Calculated properties

Within PBEsol, Pb4Sn4S4TeSe3 (Cm) is found to have a mixing enthalpy with respect to R-3m PbSnSSe and R-3m PbSnSTe of 4.237 meV atom⁻¹.